individual Co adatom on Ir(111) in the presence of 0.25 ML of coadsorbed C by r²SCAN+rVV10 (remark: the added element's arrangement is assumed) -> distance to the nearest C atom (at its lowest site) 1.82 Å, height above the clean surface's outermost atom (at its lowest site) 0.96 Å, Bader charge (at its lowest site) 0.72 e, magnitude of its Hirshfeld spin moment (at its lowest site) 1.60 μB